Simulation summary

Compound & Symmetry & Method & Remark & Calculated electronic band gap [eV] \\
\hline
Tl4Sm3DyS8 & R-3m & HSE06 & 4f levels left out & 2.14 \\
Ge3Te2Se & Pmmn & HSE06 & - & 0.53 \\
yttrium oxyselenide (Y$_2$O$_2$Se) & P6$_3$/mmc, no. 194 & HSE06 & - & 3.09 \\
Y$_2$Sc$_4$S$_9$ & P$\bar{3}$c1, no. 165 & HSE06 & - & 2.86 \\
C4H12N2O6V2 & P21/c & HSE06 & - & 4.92 \\
NaFe$_3$V$_3$O$_{12}$ & P1, no. 1 & HSE06 & - & 1.04 \\
Bi$_3$Te$_4$ & R$\bar{3}$m, no. 166 & r²SCAN+rVV10 & - & 0.00 \\
La$_3$NTe$_3$ & C2/m, no. 12 & HSE06 & - & 1.75 \\
Ca$_2$RuP$_4$ & Pbca, no. 61 & r2SCAN & - & 0.47 \\
Ca$_2$AuZn$_2$As$_3$ & P6$_3$/mmc, no. 194 & r2SCAN & - & 0.00 \\
CaNiRuB$_2$ & I$\bar{4}$m2, no. 119 & r2SCAN & - & 0.00 \\
Sr$_3$Mn$_2$AmO$_8$ & Amm2, no. 38 & HSE06 & - & 0.00 \\
Rb$_2$ReBr$_5$Cl & I4mm, no. 107 & r²SCAN+rVV10 & - & 1.66 \\
ScPdPt & Cmcm, no. 63 & r2SCAN & - & 0.00 \\
Ca$_2$PtZn$_3$Ga$_4$ & P$\bar{4}$m2, no. 115 & r2SCAN & - & 0.00 \\
Na$_3$SmEr$_2$Te$_6$ & C2/m, no. 12 & r²SCAN+rVV10 & 4f levels left out & 1.44 \\
CaPtAuAl$_2$ & P4/nmm, no. 129 & r2SCAN & - & 0.00 \\
K3Tl3VBr8 & R-3m & HSE06 & - & 3.53 \\
Ba$_3$MnTi$_2$O$_8$ & P$\bar{3}$m1, no. 164 & HSE06 & - & 4.45 \\
CaCo$_3$(CO$_3$)$_4$ & P1, no. 1 & HSE06 & - & 4.78 \\
IrTe2Cl & R3m & HSE06 & - & 1.06 \\
BaYb$_2$O$_4$ & Pnma, no. 62 & HSE06 & - & 4.54 \\
CuInTiTe$_3$ & P2$_1$/m, no. 11 & HSE06 & - & 0.00 \\
K2RuBr4Cl2 & C2/m & HSE06 & - & 1.74 \\
C2H5O5P & P212121 & HSE06 & - & 7.25 \\
Sr2AgPuO6 & C2/m & HSE06 & - & 2.10 \\
Sr$_{10}$FeRu$_4$O$_{20}$ & I4/m, no. 87 & HSE06 & - & 0.30 \\
Ca2NiO6Ru & C2/m & HSE06 & - & 0.09 \\
Rb$_2$Cr$_2$UO$_{10}$ & P$\bar{1}$, no. 2 & HSE06 & - & 4.06 \\
AgNpBr6 & C2/m & HSE06 & - & 0.85 \\
Sr$_2$La$_2$MgRuO$_8$ & P4/mmm, no. 123 & HSE06 & - & 0.00 \\
Sr$_3$Ga$_2$S$_6$ & C2/c, no. 15 & HSE06 & - & 3.99 \\